DFT results

| crystal | system | method | remark | harmonic frequency ω [cm⁻¹] |
|---|---|---|---|---|
| (101) surface of α-cristobalite SiO₂ with 4.9 Q³ silanols/nm² | band of the Si-O stretch of OH bonded to Si (mixed with the motion of the slab's own bonds; bend of OH bonded to Si; the higher in wavenumber of 2 such; one mode per cell) at the reacting site after the step O-HfI3* + H → O-HfI2* + HI (earlier: HfI4 binds at O-H and loses I as HI), 1.6 nm² supercell | PBEsol | such values missed their lab check in r2SCAN+rVV10; the product may have lower forms | 947 |